Calculated properties

Crystal, Space group, Case, Method, (+/0) thermodynamic transition level above the valence band edge [eV], (+/0) thermodynamic transition level below the conduction band edge [eV], (0/-) thermodynamic transition level above the valence band edge [eV], (0/-) thermodynamic transition level below the conduction band edge [eV]
La₂SiO₅ (lanthanum oxyorthosilicate), "C2/c, No. 15", "substitutional Zr on the La site (Zr(La)), site 8f at 0.15 0.12 0.83", r2SCAN with HSE06 band edges, 5.34, 0.94, 6.03, 0.25